Compound & Case & Functional & Remark & Result \\
\hline
amorphous Al$_{2}$O$_{3}$ surface bearing 7.2 OH groups per nm² & reaction O-H* + Ru(C6H6)(chd) → O-Ru(C6H6)(chd·H)* (Ru(C6H6)(chd) = (benzene)(1,3-cyclohexadiene)ruthenium), 1.11 nm² cell & optB88-vdW//r2SCAN+rVV10 & not checked against measurements; one patch of a glass that a learned potential made; other bonds change too; the slab has a lower form & energy of the adsorbed products relative to the separated reactants, with surface annealing -1.34 eV \\
(0001) face of 4H-SiC with a single OH on every outermost silicon & reaction O-H* + Hf(OtBu)4 → O-Hf(OtBu)3* + tBuOH (Hf(OtBu)4 = tetrakis(tert-butoxo)hafnium), 1.80 nm² cell & optB88-vdW//r2SCAN+rVV10 & not checked against measurements; on the hexagonally stacked one of this polytype's two terraces & overall reaction energy, separated reactants to separated products -1.60 eV \\